crystal	symmetry	case	theory	average volume per atom [Å³ per atom]
Ge<sub>3</sub>Si<sub>2</sub>	Imma, No. 74	-	AM05	22.0
Hg<sub>3</sub>ZnS<sub>2</sub>Se<sub>2</sub>	P3m1, No. 156	-	DFT (r2SCAN)	26.1
tetrachloromethane	Fdd2, No. 43	-	HSE06+D3	29.4
CdHg<sub>2</sub>Zn<sub>2</sub>Te<sub>5</sub>	R3m, No. 160	-	DFT-PBEsol	31.7
Bi<sub>8</sub>O<sub>8</sub>Te<sub>3</sub>S	P4/mmm, No. 123	-	PET-OMat-S (machine-learned potential)	20.1
In<sub>4</sub>Al<sub>3</sub>As<sub>4</sub>P<sub>3</sub>	R3m, No. 160	-	GFN1-xTB (tight binding)	24.5
Sn<sub>5</sub>STe<sub>4</sub>	Imm2, No. 44	-	DFT (r2SCAN)	31.6
Mg<sub>2</sub>HgCdTe<sub>4</sub>	P3m1, No. 156	-	WC	33.8
manganese mononitride	I4/mmm, No. 139	+1% biaxial strain in the (100) plane	DFT (r2SCAN)	9.3
Y<sub>4</sub>AuAsSe<sub>2</sub>	P2/m, No. 10	-	DFT (r2SCAN)	24.7
SrAg<sub>2</sub>Sn<sub>3</sub>	P6/mmm, No. 191	-	TPSS	26.4
PdNiSn<sub>4</sub>	P4/mmm, No. 123	+0.75% uniaxial strain along [001]	BLYP	24.2
Al<sub>6</sub>NP<sub>4</sub>As	P3m1, No. 156	-	HSEsol	18.8
PbSiGe2	Pmm2	+0.75% biaxial strain in the (001) plane	DFT (r2SCAN)	26.4
ZrTi<sub>2</sub>Pt<sub>2</sub>NiGe<sub>3</sub>	P1, No. 1	P1 order with 56% unlike pairs	DFT-PBEsol	17.1
YGe2TaO8	I-4m2	-	DFT-PBEsol	11.9